First-principles data

- zinc-blende Si0.5Ge0.5, [001] axis strained by +3.6%, remaining dimensions unchanged: HSE06 calculated smallest direct gap 1.986 eV, energy relative to the unstrained cell 12.61 meV/atom, uniaxial stress, positive in tension 5.176 GPa
- trigonal lead cadmium selenide PbCdSe2 (P3m1): rVV10 formation energy -0.47 eV/atom